Computed values

When YBiNb₂O₈ (space group C2, monoclinic) is calculated with r²SCAN, the calculated least direct gap is 3.43 eV.

When Pb₂Ge₁₀Te₁₁I₂ (space group R-3m, rhombohedral) (spin-paired calculation) is calculated with r2SCAN+rVV10, the density is 6.53 g/cm³ and the cohesive energy is 3.22 eV/atom.

When RbLiSe (space group P4/nmm, tetragonal) is calculated with HSE06, the calculated band gap is 3.37 eV.

When CePt₅Si (space group P4/mmm, tetragonal) is calculated with anisotropic Eliashberg theory in r2SCAN, the superconducting temperature by anisotropic Eliashberg theory in r2SCAN is 0.0 K.

We ran r2SCAN, for the best-conducting or the mean polarisation on TaVP (space group Pnma, orthorhombic) (remark: above a zero of ε1 at 2.29 eV that is too damped to count) and found that its energy of the lowest plasmon for the best-conducting or the mean polarisation is 22.69 eV.

We ran r2SCAN+rVV10 on YZnAsO (space group P4/nmm, tetragonal) and found that its formation energy is -2.06 eV/atom.

When gamma-InSe (space group R3m, rhombohedral) (gap: HSE06, wavelength: 589, thickness: 500) is calculated with r2SCAN+rVV10 with independent particles and HSE06's gap, at long wavelengths, the long-wave refractive index by independent particles is 2.75 and the long-wave birefringence by independent particles is 0.181.

We ran r²SCAN on LuAlF₆ (space group R-3, rhombohedral) and found that its calculated least direct gap is 7.67 eV.